Computed values

Task: estimate the r2SCAN+rVV10 result for NiPtTe3 (space group R-3m).
Answer: real part of the dielectric function at 633 nm -4.3 and imaginary part of the dielectric function at 633 nm 22

Q: What does DFT (r2SCAN) give for Ni4GeSi3 (space group Pm)?
A: The real part of the dielectric function at 633 nm is 7.2 and the imaginary part of the dielectric function at 633 nm is 22.

Task: estimate the DFT (r2SCAN) result for Ta2MoCr (space group P4/mmm).
Answer: real part of the dielectric function at 633 nm 1.9 and imaginary part of the dielectric function at 633 nm 19

Task: estimate the DFT (r2SCAN) result for ZrZn2Ge (space group I4/mmm).
Answer: real part of the dielectric function at 633 nm 5.8 and imaginary part of the dielectric function at 633 nm 27

Task: estimate the DFT (r2SCAN) result for HfRuIr6 (space group P4/mmm).
Answer: real part of the dielectric function at 633 nm -7.2 and imaginary part of the dielectric function at 633 nm 35

Task: estimate the DFT (r2SCAN) result for monoclinic Mo4 Ti1 V1 (space group C2/m).
Answer: real part of the dielectric function at 633 nm -0.55 and imaginary part of the dielectric function at 633 nm 30

Q: What does DFT (r2SCAN) give for Sc4Ni2RhGa (space group R-3m)?
A: The real part of the dielectric function at 633 nm is 0.76 and the imaginary part of the dielectric function at 633 nm is 10.

Task: estimate the DFT (r2SCAN) result for tetragonal Mg2 Pd5 Si2 Sn1 (space group P4/mbm).
Answer: real part of the dielectric function at 633 nm -9.3 and imaginary part of the dielectric function at 633 nm 15

Task: estimate the DFT (r2SCAN) result for hexagonal La3 Mg2 Pt3 (space group P6$_{3}$/mcm).
Answer: real part of the dielectric function at 633 nm -6.5 and imaginary part of the dielectric function at 633 nm 13

Task: estimate the DFT (r2SCAN) result for Sr2Pd3Si5 (space group Ibam).
Answer: real part of the dielectric function at 633 nm -4.8 and imaginary part of the dielectric function at 633 nm 13

Q: What does DFT (r2SCAN) give for tetragonal Al3 La1 Pd1 (space group I4mm)?
A: The real part of the dielectric function at 633 nm is -7.1 and the imaginary part of the dielectric function at 633 nm is 20.

Q: What does DFT (r2SCAN) give for Sr2Cu3AuGe4 (space group P-4m2)?
A: The real part of the dielectric function at 633 nm is -8.7 and the imaginary part of the dielectric function at 633 nm is 8.5.